Q: What does PBE give for TaNi2 in I4/mmm (biaxially strained by +1.5% in the (100) plane)?
A: The D(E) averaged from about 0.2 eV below to about 0.2 eV above E_F is 0.475 states/eV per atom, the Fermi velocity averaged over the Fermi surface is 3.915 10⁵ m/s, the ΔE vs. the undeformed cell is 3.862 meV per atom and the avg. in-plane stress (+ = tension) is 3.140 GPa.

Task: estimate the revPBE result for CsTiBr3 in P63/mmc (+3% uniaxial strain along [1-100]).
Answer: D(E) averaged from about 0.2 eV below to about 0.2 eV above E_F 0.747 states/eV per atom, spin polarisation near the Fermi level 81.02 % and highest spin moment of any atom 1.383 μ_B

Q: What does r2SCAN give for NiGa4 in I4/mmm?
A: The D(E) averaged from about 0.2 eV below to about 0.2 eV above E_F is 0.399 states/eV per atom.

Task: estimate the PBEsol result for ScTaSbP in P-6m2 (-1.2% uniaxial strain along [1-100]).
Answer: D(E) averaged from about 0.2 eV below to about 0.2 eV above E_F 0.388 states/eV per atom, ΔE vs. the undeformed cell 0.890 meV per atom and tension-positive uniaxial stress -1.255 GPa